Ga2Al4AsSb5 (space group C2, No. 5), Te substitutional on Sb (site 2 of 5), 1 of 15 replaced by LDA => computed widest gap near the Fermi level 0.335 eV, computed gap between filled and empty levels 0.000 eV
Ga5Ge (space group Cmmm), (100) surface, 11.7 Å film by HSE06 => computed band gap 0.00 eV
PbSn2S3 (space group P-1) by vdW-DF-C09 => computed widest gap near the Fermi level 0.944 eV, computed gap between filled and empty levels 0.944 eV
Co2PtNi3Al6 (space group P2/m, No. 10) by r2SCAN => lattice constant a 6.391 Å, lattice constant b 2.935 Å, lattice constant c 8.143 Å, density 7.410 g/cm³, mean distance to the nearest neighbour 2.474 Å, β of the conventional cell 107.2 °
SrAgTaS4 (space group P2_1/m, No. 11), (100) surface, 11.8 Å slab by HISS+SOC => ionization potential 6.78 eV
orthorhombic WP2, (100) surface, 4.7 Å slab by HISS (remark: doubtful) => density of states within about 0.2 eV of the Fermi level 0.373 states/eV per atom
Pb3SSeTe (space group C2/m) by SevenNet-0 (machine-learned potential) (remark: without LO-TO splitting) => highest zone-center phonon 170 cm-1
AgCu8 (space group R-3, No. 148), (10-11) surface, 3.8 Å slab by HSE06 => computed band gap 0.00 eV
YTaIr2Sb2 (space group Pmn2_1, No. 31), (010) surface, 9.0 Å slab by HSE06 (remark: doubtful: it includes the strain energy of another functional's geometry) => surface energy 1.41 J/m2
Mg2RhAl4Ge2 (space group C2/m), neutral Ge vacancy, 36-atom cell, from the pure elements by mBEEF (remark: doubtful: it includes the strain energy of another functional's geometry) => formation energy 1.62 eV
Ti6CN2 (space group P4_2/mnm, No. 136) by PBEsol => bulk modulus 212 GPa
CaBi2O4 (space group C2/m, No. 12) by MACE-MPA-0+D3(BJ) (machine-learned potential) => formation energy -1.97 eV/atom
TaV5W6 (space group Immm, No. 71), (001) surface, 6.5 Å slab by PBEsol+DMFT => computed band gap 0.00 eV
Cu2GeS3 (space group Imm2), (010) surface, 22.1 Å film by SG4 (remark: doubtful: it includes the strain energy of another functional's geometry) => surface energy 0.31 J/m2
LiVSi2O6 clinopyroxene (space group C2/c, No. 15), (001) surface, 9.9 Å slab by PBEsol => surface energy 1.28 J/m2
TiRuIrAl (space group F-43m, No. 216), (110) surface, 6.4 Å slab by r2SCAN => surface energy 2.79 J/m2
IrNiCu2Ag3 (space group Cm) by LDA (remark: doubtful: it includes the strain energy of another functional's geometry) => formation energy 0.26 eV/atom
In3Te4 (space group R-3m), Cd substituting for In (site 1 of 2), 1 in 12 by rVV10 => substitution energy 0.08 eV
La2ZnSi (space group P2_1/m, No. 11), (010) surface, 4.1 Å slab by r2SCAN => work function 2.36 eV
MnAl (space group P4/mmm, No. 123), (101) surface, 12.8 Å slab by PBEsol => surface energy 2.02 J/m2
Sc3AgAu2Al3 (space group P31c, No. 159) by HSE06 => computed band gap 0.00 eV
alpha-CTa2 (space group P-3m1, No. 164), (11-20) surface, 4.6 Å slab by r2SCAN => mean distance to the nearest neighbour 2.101 Å, distance between the film's outermost nuclei 3.006 Å, shortest distance between two atoms 2.068 Å
tetragonal double perovskite Sr2ZnWO6, (100) surface, 8.3 Å slab by r2SCAN => electron affinity 3.08 eV
TaMoS3Te (space group P2/m, No. 10) by rVV10 => density of states within about 0.4 eV of the Fermi level 0.511 states/eV per atom, shear modulus (Hill average) 24.76 GPa, Young's modulus (Hill average) 63.34 GPa, Poisson's ratio (Hill average) 0.279